DFT results

Ga4AlBAs6 (P3m1) by r²SCAN -> enthalpy of formation -0.32 eV per atom
Sr2Zn3Al5 (P-4m2) by WC (remark: doubtful: it includes the strain energy of another functional's geometry) -> enthalpy of formation -0.25 eV per atom
Pd3Si (Pm-3m) by HSE -> enthalpy of formation -0.53 eV per atom [observed: Pd3Si (Pnma): formation enthalpy -253 kJ/mol (298 K)]
Ba2AuN (R-3m) by RPA@r²SCAN -> enthalpy of formation -0.62 eV per atom
Au2Al (P63/mmc) by revTPSS (remark: doubtful: it includes the strain energy of another functional's geometry) -> enthalpy of formation -0.27 eV per atom [observed: Au2Al (phase not stated): formation enthalpy -25 kcal/mol (298 K)]
Mn5B6 (Cmmm), spins ferromagnetic by r²SCAN+rVV10 (remark: doubtful: it includes the strain energy of another functional's geometry) -> enthalpy of formation -0.44 eV per atom
TiTa4Co5 (P4/mmm) by HSE (remark: doubtful: it includes the strain energy of another functional's geometry) -> enthalpy of formation 0.13 eV per atom
Zr2Ir2InAl (P-6m2) by r²SCAN+rVV10 (remark: doubtful: it includes the strain energy of another functional's geometry) -> enthalpy of formation -0.72 eV per atom
CoCu3 (Cmmm) by r²SCAN -> enthalpy of formation 0.12 eV per atom
AgScSe2 (P3m1) by GGA-PBEsol -> enthalpy of formation -1.06 eV per atom
Cu5Zn4Sn (P4/mmm) by GGA-PBEsol -> enthalpy of formation -0.03 eV per atom
AuCu2S2 (I4/mmm) by SOGGA (remark: doubtful: it includes the strain energy of another functional's geometry) -> enthalpy of formation -0.05 eV per atom
TlGaSTe (P3m1) by LDA (remark: doubtful: it includes the strain energy of another functional's geometry) -> enthalpy of formation -0.24 eV per atom
BaSr4La (Amm2) by r²SCAN+SOC (remark: doubtful: it includes the strain energy of another functional's geometry) -> enthalpy of formation 0.11 eV per atom
HgF (P63mc) by RPA@r²SCAN -> enthalpy of formation -0.82 eV per atom [observed: Hg2F2 (tetragonal, I4/mmm): formation enthalpy -485.3 kJ/mol (298 K)]
NiZnAs (P4/nmm) by GGA-PBEsol -> enthalpy of formation -0.26 eV per atom
Ca2CdAsBi (Cmc21) by GGA-PBEsol -> enthalpy of formation -0.81 eV per atom
Sc2Se2Te (Immm) by LDA -> enthalpy of formation -1.55 eV per atom
WNi3 (Pmmn) by r²SCAN -> enthalpy of formation -0.07 eV per atom
BaCaRuAlO6 (F-43m) by r²SCAN (remark: not the ground state) -> enthalpy of formation -2.52 eV per atom
In2Ga3NSb4 (R3m) by GGA-PBEsol -> enthalpy of formation 0.16 eV per atom
CaRuAs (P4/nmm) by r²SCAN+D3(BJ) -> enthalpy of formation -0.77 eV per atom
PbSi2Ge3 (C222) by LAK (remark: doubtful: it includes the strain energy of another functional's geometry) -> enthalpy of formation 0.20 eV per atom
URuAl5 (P4/mmm) by optB86b-vdW (remark: not the ground state; doubtful: it includes the strain energy of another functional's geometry) -> enthalpy of formation -0.33 eV per atom
Nb2Ru5Al (Pmmm) by MS-B86bl (remark: doubtful: it includes the strain energy of another functional's geometry) -> enthalpy of formation -0.28 eV per atom
magnesium orthogermanate (Mg2GeO4) (Imma) by HSE -> enthalpy of formation -2.47 eV per atom
Ge3Pb8C (P3m1) by r²SCAN -> enthalpy of formation 0.47 eV per atom
FeMnPtAu5 (Pmm2) by r²SCAN+rVV10 (remark: doubtful: it includes the strain energy of another functional's geometry) -> enthalpy of formation -0.08 eV per atom
ZrNb2Si2C5 (P3m1), P3m1 order with 30% unlike pairs by GGA-PBEsol -> enthalpy of formation 0.04 eV per atom
SrRhGaO6 (P312) by HSE (remark: doubtful: it includes the strain energy of another functional's geometry) -> enthalpy of formation -1.18 eV per atom
Sn3SiO8 (I-42m) by HSE -> enthalpy of formation -1.78 eV per atom
LaFeIrGa2 (I-4m2) by r²SCAN -> enthalpy of formation -0.55 eV per atom